Computed values

formula, case, method, remark, result
free-standing (-111) slab of monoclinic (P21/c) ZrO2 with 6 cation layers, "bare, doped with 1 Ce for Zr per 44 Å² cell, dopants in the second cation layer", one-shot HSE06 on r²SCAN+rVV10 orbitals and geometries, not checked against measurements; the k-mesh can miss a band edge, ionisation energy (face near the dopants) 7.58 eV; ionisation energy (far face) 7.60 eV; electron affinity (face near the dopants) 2.90 eV; electron affinity (far face) 2.91 eV; calculated band gap (counting any surface states) 4.69 eV
a free-standing (110) film of 6 cation layers cut from rutile (P42/mnm) GeO2, "2×1 cell, bare, doped with 2 Sc for Ge and 1 O vacancy per 36 Å² cell, dopants in the middle layers", one-shot HSE06 on r²SCAN+rVV10 orbitals and geometries, not checked against measurements; the k-mesh can miss a band edge, ionisation energy (face with the higher vacuum level) 9.01 eV; ionisation energy (face with the lower vacuum level) 8.30 eV; electron affinity (face with the higher vacuum level) 6.50 eV; electron affinity (face with the lower vacuum level) 5.79 eV; calculated band gap (counting any surface states) 2.51 eV
a free-standing (111) film of 5 cation layers cut from polar orthorhombic (Pca21) ZrO2, "polar axis c, with 1 × (3 O replaced by 2 N) on each face per 46 Å² cell", r²SCAN+rVV10, not checked against measurements; the k-mesh can miss a band edge, ionisation energy (polarization's positive face) 4.96 eV; electron affinity (polarization's positive face) 2.08 eV; electron affinity (polarization's negative face) 3.14 eV; calculated band gap (counting any surface states) 2.88 eV
a free-standing (001) film of 6 cation layers cut from polar orthorhombic (Pca21) ZrO2, "polar axis c, 1×2 cell, with 2 × (OH⁻ added on the positive face and H⁺ added on the negative face), doped with 1 Y for Zr and 1 interstitial H per 53 Å² cell, dopants in the outermost cation layer at the polarization's positive face", r²SCAN+rVV10, not checked against measurements; includes a lasting rearrangement of the host; sensitive to the arrangement of H; the k-mesh can miss a band edge, ionisation energy (polarization's positive face) 6.25 eV; ionisation energy (polarization's negative face) 5.83 eV; electron affinity (polarization's positive face) 2.12 eV; electron affinity (polarization's negative face) 1.70 eV; calculated band gap (counting any surface states) 4.13 eV
free-standing (-111) slab of monoclinic (P21/c) HfO2 with 5 cation layers, with 1 HF taken up on each face per 44 Å² cell, one-shot HSE06 on r²SCAN+rVV10 orbitals and geometries, not checked against measurements; sensitive to the arrangement of H; the k-mesh can miss a band edge, ionisation energy (mean of both faces) 7.68 eV; electron affinity (mean of both faces) 1.76 eV
"P-3m1 hexagonal La2O3 (0001) film, free-standing, 6 cation layers", "indexed on a 3.9 × 3.9 × 6.1 Å cell, 2×2 cell, bare, doped with 1 Y for La per 53 Å² cell, dopants in the second cation layer", r²SCAN+rVV10, not checked against measurements; the k-mesh can miss a band edge, ionisation energy (face near the dopants) 5.61 eV; ionisation energy (far face) 5.59 eV; electron affinity (face near the dopants) 1.36 eV; electron affinity (far face) 1.34 eV; calculated band gap (counting any surface states) 4.24 eV
isolated Al2O3(001) slab of 5 cation layers built from the θ phase (C2/m), "indexed on a 11.8 × 2.9 × 5.6 Å cell, bare", one-shot HSE06 on r²SCAN+rVV10 orbitals and geometries, not checked against measurements; the k-mesh can miss a band edge, ionisation energy (face with the higher vacuum level) 9.47 eV; electron affinity (face with the higher vacuum level) 4.80 eV; electron affinity (face with the lower vacuum level) 3.03 eV; calculated band gap (counting any surface states) 4.67 eV
vacuum-separated HfO2 (100) slab containing 6 cation planes and constructed from the non-centrosymmetric orthorhombic structure (space group Pca2_1), "polar axis c, 1×2 cell, bare, doped with 2 Nd for Hf and 1 O vacancy per 51 Å² cell, dopants in the outermost cation layer", r²SCAN+rVV10, not checked against measurements; the doped film is only metastable; includes a lasting rearrangement of the host; the k-mesh can miss a band edge; 4f levels left out, ionisation energy (face near the dopants) 6.67 eV; ionisation energy (far face) 7.67 eV; electron affinity (face near the dopants) 2.39 eV; electron affinity (far face) 3.38 eV; calculated band gap (counting any surface states) 4.28 eV